Simulation summary

We ran DFT-HSE06 on a random substitutional alloy of AgGa0.233In0.767O2 in R-3m and found that its theoretical band gap is 1.66 eV.